crystal & symmetry & system & functional & result \\
\hline
TaNb3 & P2/m & on the lattice of TaMo3 & r2SCAN meta-GGA & electrical resistivity at 300 K 15.3 uOhm cm \\
GaAl$_{3}$P$_{2}$NAs & Pm, No. 6 & - & r2SCAN+D3(BJ) & energy of mixing ΔE$_{mix}$ (reference states: GaAl$_{3}$N$_{3}$As and GaAl$_{3}$P$_{3}$As, both in space group Pm) 113.9 meV atom⁻¹ \\